First-principles data

Q: What does r2SCAN+rVV10//rev-vdW-DF2 give for the dissociation step *Hf(NH)Br → *HfBr + *NH on the (100) facet of HfN terminated by both Hf and N (remark: this method puts whole depositions too far uphill)?
A: The reaction energy with each species adsorbed separately is 2.30 eV.